First-principles data

Task: estimate the transition-state theory on optB88-vdW//r2SCAN+rVV10 result for the reaction O-H* + MoO2Cl2 → O-MoO2Cl* + HCl at a full inhibitor layer of butanethiol (bound by BuSH + OH* → C4H9S* + H2O; 2.7 per nm²) on OH-terminated amorphous TiO2 (4.1 OH nm⁻²) (lateral cell area 1.46 nm², under 10 Pa of gas) (remark: not checked against measurements; an unconfirmed saddle; one patch of a glass that a learned potential made; with estimated vibrations).
Answer: Arrhenius activation energy of the reaction from the adsorbed state at 400 °C 0.77 eV, common logarithm of the forward reaction rate coefficient (per second, from the adsorbed state) at 400 °C 7.4, log10 of the backward rate constant (s⁻¹) at 400 °C 12.4 and log10 of the fraction of impinging molecules that react at 400 °C -0.8

Task: estimate the transition-state theory on r2SCAN+rVV10 result for the reaction O-H* + GeH4 → O-GeH3* + H2 on OH-terminated amorphous SiO2 (4.1 OH nm⁻²) (lateral cell area 1.45 nm², under 10 Pa of gas) (remark: this method missed its lab check on sticking probabilities; one patch of a glass that a learned potential made; the adsorbed and transition states count from slightly different forms of the surface; the slab has a lower form).
Answer: Arrhenius activation energy of the reaction from the adsorbed state at 250 °C 1.65 eV, log10 of the pre-exponential factor for the reaction from the adsorbed state in s⁻¹ at 250 °C 11.3 and common logarithm of the forward reaction rate coefficient (per second, from the adsorbed state) at 250 °C -4.7

Task: estimate the transition-state theory on ωB97M-V//r2SCAN+rVV10 result for the reaction O-H* + Ru(tmm)(CO)3 → O-Ru(CO)3(tmm·H)* (Ru(tmm)(CO)3 = tricarbonyl(trimethylenemethane)ruthenium) at a full inhibitor layer of acetylacetone (enol) (bound by Hacac + OH* → C5H7O2* + H2O; 3.6 per nm²), less one molecule per cell, on amorphous Al2O3 with 7.2 OH per nm² (1.11 nm² cell, gas at 10 Pa) (remark: not checked against measurements; an unconfirmed saddle; one patch of a glass that a learned potential made; the slab has a lower form; with estimated vibrations).
Answer: Arrhenius activation energy of the reaction from the adsorbed state at 250 °C 1.84 eV, common logarithm of the forward reaction rate coefficient (per second, from the adsorbed state) at 250 °C -5.8, log10 of the backward rate constant (s⁻¹) at 250 °C 1.4 and log10 of the site-normalized forward reaction rate in s⁻¹ at 250 °C, treating the reaction as irreversible -15.2

Task: estimate the transition-state theory on rev-vdW-DF2//r2SCAN+rVV10 result for the reaction [C4H6O2]H* + RuO4 → [C4H6O2]ORuO2(OH)* at a full inhibitor layer of butanoic acid (bound by nPrCOOH + NH2* → C4H7O2* + NH3; 4.3 per nm²) on a-Si3N4 with an areal density of 4.3 per nm² for NH2 and 4.3 per nm² for NH (lateral cell area 1.16 nm², under 10 Pa of gas) (remark: not checked against measurements; its edge-sharing tetrahedra may be unusually reactive; one patch of a glass that a learned potential made; the slab has a lower form; with estimated vibrations).
Answer: Arrhenius activation energy of the reaction from the adsorbed state at 250 °C 1.00 eV, common logarithm of the forward reaction rate coefficient (per second, from the adsorbed state) at 250 °C 2.8, log10 of the backward rate constant (s⁻¹) at 250 °C -2.9 and log10 of the fraction of impinging molecules that react at 250 °C -9.4

Task: estimate the transition-state theory on optB88-vdW//r2SCAN+rVV10 result for the reaction Mo(CO)6 → Mo(CO)5* + CO* at a full inhibitor layer of (dimethylamino)trimethylsilane (bound by SiMe3(NMe2) → SiC5H14N* + ½ H2; 2.0 per nm²) on clean (110) facet of W (lateral cell area 1.48 nm², under 10 Pa of gas) (remark: not checked against measurements; from a constrained structure, not a true saddle; the inhibitors move aside, over an unknown barrier; the rate leaves out the wait in a deeper state, so may be far too fast; the top may be a constrained point on the way into the layer; with estimated vibrations).
Answer: Arrhenius activation energy of the reaction from the adsorbed state at 250 °C 0.18 eV, common logarithm of the forward reaction rate coefficient (per second, from the adsorbed state) at 250 °C 8.7, log10 of the backward rate constant (s⁻¹) at 250 °C -17.9 and log10 of the fraction of impinging molecules that react at 250 °C -3.0

Task: estimate the transition-state theory on optB88-vdW//r2SCAN+rVV10 result for the reaction O-H* + Hf(NMe2)4 → O-Hf(NMe2)3* + HNMe2 (Hf(NMe2)4 = tetrakis(dimethylamido)hafnium) at a full inhibitor layer of hexafluoroacetylacetone (enol) (bound by Hhfac + OH* → C5HO2F6* + H2O; 2.5 per nm²) on OH-terminated amorphous HfO2 (6.7 OH nm⁻²) (lateral cell area 1.19 nm², under 10 Pa of gas) (remark: not checked against measurements; a surface atom is drawn up, over an unknown barrier; an unconfirmed saddle; one patch of a glass that a learned potential made; with estimated vibrations).
Answer: Arrhenius activation energy of the reaction from the adsorbed state at 250 °C 2.16 eV, common logarithm of the forward reaction rate coefficient (per second, from the adsorbed state) at 250 °C -10.9, log10 of the backward rate constant (s⁻¹) at 250 °C 9.1 and log10 of the fraction of impinging molecules that react at 250 °C -22.3

Task: estimate the transition-state theory on optB88-vdW//r2SCAN+rVV10 result for the reaction HfCl4 → HfCl3* + Cl* at a full inhibitor layer of CF3COOH (bound by CF3COOH → C2O2F3* + ½ H2; 6.3 per nm²), less one molecule per cell, on clean (0001) facet of Ru (lateral cell area 1.57 nm², under 10 Pa of gas) (remark: not checked against measurements; from a constrained structure, not a true saddle; includes a rearrangement of the surface; the inhibitors move aside, over an unknown barrier; the top may be a constrained point on the way into the layer; with estimated vibrations).
Answer: Arrhenius activation energy of the reaction from the adsorbed state at 250 °C 1.02 eV, common logarithm of the forward reaction rate coefficient (per second, from the adsorbed state) at 250 °C 3.1, log10 of the backward rate constant (s⁻¹) at 250 °C -1.4 and log10 of the fraction of impinging molecules that react at 250 °C -10.3

Q: What does transition-state theory on r2SCAN+rVV10 give for the reaction MoO2Cl2 → MoO2Cl* + Cl* at a full inhibitor layer of hexafluoroacetylacetone (enol) (bound by Hhfac → C5HO2F6* + ½ H2; 2.8 per nm²) on bare TiN(100) (1.78 nm² cell, gas at 10 Pa) (remark: not checked against measurements; an unconfirmed saddle; its electronic state is in doubt; with estimated vibrations)?
A: The Arrhenius activation energy of the reaction from the adsorbed state at 400 °C is 0.58 eV, the log10 of the pre-exponential factor for the reaction from the adsorbed state in s⁻¹ at 400 °C is 10.5, the common logarithm of the forward reaction rate coefficient (per second, from the adsorbed state) at 400 °C is 6.2 and the log10 of the site-normalized forward reaction rate in s⁻¹ at 400 °C, treating the reaction as irreversible is -4.1.

Task: estimate the transition-state theory on rev-vdW-DF2//r2SCAN+rVV10 result for the reaction RuO4 → RuO3* + O* at a full inhibitor layer of butanoic acid (bound by nPrCOOH → C4H7O2* + ½ H2; 6.1 per nm²), less one molecule per cell, on clean (111) facet of Cu (lateral cell area 1.48 nm², under 10 Pa of gas) (remark: not checked against measurements; from a constrained structure, not a true saddle; the adsorbed precursor is ionized, so this holds only at about one per cell; the inhibitors move aside, over an unknown barrier; the rate leaves out the wait in a deeper state, so may be far too fast; the top may be a constrained point on the way into the layer; with estimated vibrations).
Answer: Arrhenius activation energy of the reaction from the adsorbed state at 250 °C 0.33 eV and common logarithm of the forward reaction rate coefficient (per second, from the adsorbed state) at 250 °C 8.9

Q: What does transition-state theory on optB88-vdW//r2SCAN+rVV10 give for the reaction Mo(cht)(CO)3 → Mo(cht)(CO)2* + CO* (Mo(cht)(CO)3 = tricarbonyl(cycloheptatriene)molybdenum) at a full inhibitor layer of aniline (bound by aniline → C6H6N* + ½ H2; 2.6 per nm²) on clean (110) facet of Mo (lateral cell area 1.54 nm², under 10 Pa of gas) (remark: not checked against measurements; a higher saddle may lie on the way; from a constrained structure, not a true saddle; its electronic state is in doubt; with estimated vibrations)?
A: The Arrhenius activation energy of the reaction from the adsorbed state at 250 °C is 1.94 eV and the common logarithm of the forward reaction rate coefficient (per second, from the adsorbed state) at 250 °C is -9.0.